Calculated properties

## a-InGaZnO4 obtained at a quenching rate of 270 K ps⁻¹, O atom (bonded to 2 Ga and 1 Zn; 3.61 Å from the defect) at an O vacancy (charge 0; the missing O was bonded to 2 In and 1 Ga; nearest metals In at 1.7 Å, In at 2.1 Å, Ga at 2.4 Å, Ga at 3.1 Å and Ga at 3.4 Å)
r2SCAN results
remark: not checked against measurements; a learned potential made the glass; the structure isn't a minimum in HSE06; with the core hole its sign may differ
ΔE_B(O 1s, initial state) with respect to the pristine-film O average: 0.63 eV
initial-state chemical shift of the O 1s XPS binding energy from the same atom's defect-free value: 0.06 eV

## fully strained (unrelaxed in-plane) epitaxial Fe layer on Ta(110), 3-monolayer film
r2SCAN+rVV10 results
WF: 4.13 eV
shortest adlayer–Ta(substrate) interatomic distance, first adlayer: 2.59 Å
atoms-in-molecules (AIM) charge per atom of the first layer: -0.23 e
absolute Hirshfeld spin moment per atom of the top layer: 3.16 μ_B
ε_d − E_F (top layer): -1.19 eV

## the gas-phase ligand exchange SiHCl3 + Al(C2H5)3 → SiHCl2CH2CH3 + Al(C2H5)2Cl
PW6B95-D3(BJ)//ωB97X-D3(BJ) results
remark: not checked against measurements
H(TS) − H(separated reactants) at 298 K on the singlet (S = 0) surface: 38.8 kJ/mol

## one Ir atom on free-standing monolayer 1H-MoTe2 with two Te vacancies, one in each face and as close as they can be
r2SCAN+rVV10 results
remark: this method missed its lab check
binding energy at the global-minimum site with respect to the free atom, positive if bound: 6.90 eV
saddle-point energy for permeation relative to the free atom: -6.71 eV
energy at the most stable site relative to bulk Ir: 0.68 eV
E_TS for penetration vs. bulk Ir: 0.87 eV
most favourable site energy, adatom on the perfect sheet taken as zero: -3.46 eV
energy difference between the penetration transition state and an adatom on the pristine sheet, positive if the transition state is higher: -3.27 eV

## cluster of 6 Ni atoms on a MoS2 monolayer, prior to any reaction with the substrate
HSE06+D3(BJ)//r2SCAN+rVV10 results
remark: the same calculation in r2SCAN+rVV10 missed its lab check
energy of the heaped or upright form less the flat-lying form: 0.20 eV

## Mo(110)-(2×1) with 0.5 ML of O in threefold hollow sites, intact adsorbed ZnEt2, 0.89 nm⁻² coverage
r2SCAN on r2SCAN+rVV10 geometries results
remark: at best metastable, as a reacted form is lower
WF after adsorption: 4.60 eV

## gas-phase reaction AuMe3(C2H4) → AuMe3 + C2H4
a collision-limit estimate on PBE0-D3(BJ) results
remark: not checked against measurements
log10 of an upper bound on the high-pressure rate constant in s⁻¹ at 200 °C: 10.4
log10 of an upper bound on the high-pressure rate constant in s⁻¹ at 300 °C: 11.9
log10 of an upper bound on the high-pressure rate constant in s⁻¹ at 400 °C: 12.9

## polar o-Hf0.5Zr0.5O2 with 6.25% of the cations replaced by Fe and 1.56% of the O sites left vacant as compensation, fully relaxed, single Hf15Zr15Fe2O63 SQS
r2SCAN+rVV10 results
mean net Bader charge of Fe: 1.86 e
mean net Bader charge of Hf: 2.73 e
mean net Bader charge of Zr: 2.69 e
mean net Bader charge of O: -1.35 e

## Mo3Si [Pm-3n], off-center H on Si's site
PBEsol results
remark: not checked against measurements
formation energy above that of the most favorable H site, at the Mo-rich extreme where the formation energy of a native defect falls to zero: 0.24 eV
formation energy above that of the most favorable H site, at the Si-rich extreme where the formation energy of a native defect falls to zero: 3.03 eV
relative formation energy of H (most stable site = 0) at chemical potentials midway between the two limits: 1.63 eV

## O-site N in amorphous In-Ga mixed oxide ([In]:[Ga] = 1:2), charge +1, as N bonded to an O, with O bonded to Ga at 1.88 Å, Ga at 1.99 Å, and N bonded to Ga at 1.96 Å, Ga at 1.98 Å, Ga at 2.02 Å
r2SCAN results
remark: a learned potential made the glass
O-N bond length: 1.511 Å
highest harmonic wavenumber of the defect with the host atoms frozen: 832 cm⁻¹
Bader charge on that O atom: -0.88 e
Bader charge on that N atom: -0.96 e

## aqueous conversion of [Y(C6H5O7)(H2O)5] (dodecahedral, singlet, ligand bound by 1 alcohol OH and 2 carboxyl O, protonated at coordinated alcohol O) to [Y(C6H5O7)(H2O)6] (capped square antiprismatic, singlet, ligand bound by 1 alcohol OH and 2 carboxyl O, protonated at coordinated alcohol O), balanced by liquid water; ligand, in any protonation state: citrate
ωB97M-V/SMD//B3LYP-D4 with 12 explicit outer waters and a learned potential's vibrations results
remark: not checked against measurements; unsure by about 10 kJ/mol
ΔG° at 25 °C: 9.0 kJ/mol

## amorphous indium gallium zinc oxide with an atomic ratio of In:Ga:Zn = 1:3:2, O atom (bonded to 2 Ga and 1 Zn; 3.81 Å from the defect) (the lower in shift of 2 such) at an O vacancy holding one H (charge -1; as H on metal; the missing O was bonded to 3 Ga; nearest metals Ga at 1.4 Å, In at 2.1 Å, Zn at 2.4 Å, Ga at 3.3 Å and Ga at 3.4 Å)
r2SCAN results
remark: not checked against measurements; a learned potential made the glass; metals trap two of the electrons, and in HSE06 such forms are almost never as stable as charge +1; without the cell's charged background, about 0.2 eV higher per unit of positive charge; with the core hole its sign may differ
ΔE_B(O 1s, initial state) with respect to the pristine-film O average: 0.12 eV
initial-state chemical shift of the O 1s XPS binding energy from the same atom's defect-free value: -0.06 eV